Simulation summary

r2SCAN+rVV10 with HSE06 band edges gives a S-site vacancy (V_S) in monoclinic Cs3Pr2PmS6 (C2/m, No. 12) (4i site at (0.23, 0, 0.69), under the growth conditions most favorable for the defect) (remark: further charges may be stable) a formation energy with Fermi level in mid gap of -0.53 eV.
r2SCAN with HSE06 band edges gives the H interstitial (H_i) in cubic Ga8SbAs7 (F-43m, No. 216) (at the chemical potential limit most favorable to the defect) a formation energy with Fermi level in mid gap of 2.00 eV.
r2SCAN+rVV10 with HSE06 band edges gives a N-on-Te substitution (N_Te) in rhombohedral Cd4TeSe3 (R3m, No. 160) (at the chemical potential limit most favorable to the defect) a formation energy with Fermi level in mid gap of 2.49 eV.
r2SCAN+rVV10 with HSE06 band edges predicts that a Sr-site vacancy (V_Sr) in orthorhombic Sr2GeSe4 (Ama2, No. 40) (Wyckoff site 4b, x = 0.25, y = 0.19, z = 0.45, growth conditions minimizing the defect formation energy) (remark: further charges may be stable) has a formation energy with Fermi level in mid gap of 0.79 eV.